AlTi4SiN2 (Pmmn) by r²SCAN → magnetic moment 0.0 μB per atom